* an O vacancy holding one H in amorphous InGaZnO4 of low density (4.75 g/cm³), mean over 5 sites with 2 In + 1 Ga around the site: HSE06 (remark: a learned potential made the glass; not checked against measurements; the RPA puts such levels lower in energy; some of its traps are shallow in r2SCAN, and may ionise in a larger cell) (1+/1-) charge transition level below the CBM -0.21 eV, CTL (+1/-1) depth from the CBM, including any downhill hop at each charge -0.31 eV